formula	system	theory	remark	result
RuCp2 adsorbed on Ru(0001) precovered with 7.5 CO per nm²	1.59 nm² cell	optB88-vdW//rev-vdW-DF2	the same calculation in rev-vdW-DF2 missed its lab check on clean surfaces	adsorption energy (negative if bound) -1.41 eV; change in adsorption energy from the clean surface (positive if weaker) -0.35 eV
RhCl₃ adsorbed on Rh(111) already carrying 23.8 B adatoms per square nanometre	cell cross-section 1.01 nm^2	r2SCAN+rVV10//rev-vdW-DF2	the same calculation in rev-vdW-DF2 missed its lab check on clean surfaces; the surface itself rearranges; the layer rearranges into a lower form than its reference; an adsorbed state may be short-lived; it may split as it lands; the layer has a lower arrangement that the search missed; the slab's lower magnetic state isn't used	adsorption energy (negative if bound) -5.74 eV
GaMe3 adsorbed on GaAs(110), with one OH on each top Ga and one H on each top As	molecular adsorbate, areal density 0.74 nm⁻²	HSE06-D3//r2SCAN+rVV10	not checked against measurements; the surface is metastable, as it has a lower form; at best metastable, as a reacted form is lower in r2SCAN+rVV10	adsorption energy (negative if bound) -1.10 eV
SiH2I2 adsorbed on Ni/Si-terminated NiSi(111) precovered with 1.3 iPr-amd per nm²	1.54 nm² cell, iPr-amd: N,N'-diisopropylacetamidinate	r2SCAN+rVV10//rev-vdW-DF2	the same calculation in rev-vdW-DF2 missed its lab check on clean surfaces; an adsorbed state may be short-lived	adsorption energy (negative if bound) -0.65 eV
SrO-terminated tetragonal SrTiO₃(001), hydroxylated with 3.3 two-Sr-bridging OH and 3.3 lattice OH per nm², with BCl₃ adsorbed	molecular adsorbate, areal density 0.83 nm⁻²	RPBE-D3//r2SCAN+rVV10	not checked against measurements; the real surface's reconstruction is left out; the surface is metastable, as it has a lower form; at best metastable, as a reacted form is lower in r2SCAN+rVV10; a bond of the surface opens	adsorption energy (negative if bound) -2.78 eV
TaCl5 adsorbed on bare hexagonal La2O3(0001)	coverage 0.83 per nm², intact	RPBE-D3//r2SCAN+rVV10	not checked against measurements	adsorption energy (negative if bound) -2.54 eV
SiH3(NEt2) adsorbed on bare monoclinic ZrO2(-111)	coverage 0.75 per nm², intact	ωB97M-V//r2SCAN+rVV10	not checked against measurements	adsorption energy (negative if bound) -1.89 eV
SiH₂Cl₂ on the Ni-terminated (100) surface of δ-Ni₂Si (axes b < a < c) bearing 5.7 Cl atoms per nm²	cell cross-section 1.05 nm^2	r2SCAN+rVV10//rev-vdW-DF2	the same calculation in rev-vdW-DF2 missed its lab check on clean surfaces; the layer rearranges into a higher form than its reference, and a lower one may exist	adsorption energy (negative if bound) -1.61 eV